First-principles data

With PET-MAD-S 1.6 (machine-learned potential), we obtain for ordered Mg0.25Cd0.25Hg0.5Te (P4mm) a Hill-averaged shear modulus G_H of 22.05 GPa, a Young's modulus (Voigt–Reuss–Hill average) of 57.38 GPa, an elastic stiffness c11 of 85.58 GPa, an elastic stiffness c12 of 40.56 GPa, an elastic stiffness c13 of 29.68 GPa and an elastic stiffness c33 of 67.82 GPa. Calculations on PtCo4Ni3 (P3m1) with r²SCAN yield an elastic stiffness c13 of 122.4 GPa, an elastic stiffness c33 of 373.6 GPa, an elastic stiffness c44 of 69.46 GPa, a maximum atom-resolved spin moment of 1.988 μ_B, an isotropic Poisson ratio (VRH) of 0.309 and a longitudinal wave velocity of the polycrystalline aggregate of 5.583 km/s. Calculations on WOBr2I2 (P-1) with rev-vdW-DF2 yield a computed electronic band gap of 0.00 eV. Calculations on CePdAs2 (P4/nmm) with GGA-PBEsol yield a cell volume per atom of 19.3 Å^3/atom.